Computed values

| formula | theory | remark | result |
|---|---|---|---|
| c-BN(110)/tetragonal CuGaS2(110) | r²SCAN+rVV10 with HSE06 band edges | - | valence-band offset (BN minus CuGaS2) -1.73 eV; conduction-band offset (BN minus CuGaS2) 1.88 eV |
| cubic CuI(110)/cubic CdSe(110), fit 2 | r²SCAN+rVV10 | this method missed its lab check | valence-band offset (CuI minus CdSe) 1.16 eV; conduction-band offset (CuI minus CdSe) 1.77 eV |
| SiO2(001) (P41212)/ferroelectric orthorhombic HfO2(100) | r²SCAN+rVV10 with HSE06 band edges | - | valence-band offset (SiO2 minus HfO2) -0.91 eV; conduction-band offset (SiO2 minus HfO2) 0.60 eV |
| I-42d AgGaS2(103) on I-42d CuInS2(103), fit 2 | hybrid DFT (HSE06) | not checked against measurements | valence-band offset (AgGaS2 minus CuInS2) -0.54 eV; conduction-band offset (AgGaS2 minus CuInS2) 0.54 eV |
| rhombohedral KHoS2(10-14)/chalcopyrite CuAlTe2(110) | r²SCAN+rVV10 with HSE06 band edges | 4f levels left out | valence-band offset (KHoS2 minus CuAlTe2) -1.93 eV; conduction-band offset (KHoS2 minus CuAlTe2) -0.86 eV |
| monoclinic Sc2Si2O7(110)/tetragonal GeO2(100) | r²SCAN+rVV10 with HSE06 band edges | - | valence-band offset (Sc2Si2O7 minus GeO2) 0.06 eV; conduction-band offset (Sc2Si2O7 minus GeO2) 2.70 eV |
| orthorhombic BaTiO3(010)/tetragonal RuIn3(101) | r²SCAN+rVV10 with HSE06 band edges | - | valence-band offset (BaTiO3 minus RuIn3) -3.30 eV; conduction-band offset (BaTiO3 minus RuIn3) -0.34 eV |
| zinc-blende BeTe(110)/tetragonal CuInS2(110) | r²SCAN+rVV10 with dielectric-dependent hybrid r²SCAN band edges | - | valence-band offset (BeTe minus CuInS2) 0.29 eV |
| cubic Ca3SnO(110)/tetragonal PtS(101) | r²SCAN+rVV10 with HSE06 band edges | - | valence-band offset (Ca3SnO minus PtS) 1.08 eV; conduction-band offset (Ca3SnO minus PtS) -0.25 eV |
| cubic BAs(110)/rhombohedral AlF3(01-12) | r²SCAN+rVV10 with HSE06 band edges | - | valence-band offset (BAs minus AlF3) 7.47 eV; conduction-band offset (BAs minus AlF3) -1.52 eV |
| P-4m2 CdZnTe2(100) [zincblende (110)] on Pnma LaFeO3(100) | r²SCAN+rVV10 with HSE06 band edges | - | valence-band offset (CdZnTe2 minus LaFeO3) 1.87 eV; conduction-band offset (CdZnTe2 minus LaFeO3) -0.26 eV |
| cubic GaSb(110)/tetragonal Ba2SnO4(001) | r²SCAN+rVV10 with HSE06 band edges | - | valence-band offset (GaSb minus Ba2SnO4) 2.80 eV; conduction-band offset (GaSb minus Ba2SnO4) -1.00 eV |
| trigonal Te(10-10)/TiO2(100) (P42/mnm) | r²SCAN+rVV10 with HSE06 band edges | - | valence-band offset (Te minus TiO2) 3.07 eV; conduction-band offset (Te minus TiO2) 0.10 eV |
| chalcopyrite MgGeAs2(110)/tetragonal CdSnP2(110) | r²SCAN+rVV10 with HSE06 band edges | not checked against measurements | valence-band offset (MgGeAs2 minus CdSnP2) 0.03 eV; conduction-band offset (MgGeAs2 minus CdSnP2) 0.34 eV |
| F-43m GaN(100) on F-43m BP(100), fit 2 | r²SCAN+rVV10 with dielectric-dependent hybrid r²SCAN band edges | - | valence-band offset (GaN minus BP) -2.24 eV |
| tetragonal HfO2(001)/wolframite InNbO4(010) | r²SCAN+rVV10 with HSE06 band edges | - | valence-band offset (HfO2 minus InNbO4) 0.16 eV; conduction-band offset (HfO2 minus InNbO4) 1.59 eV |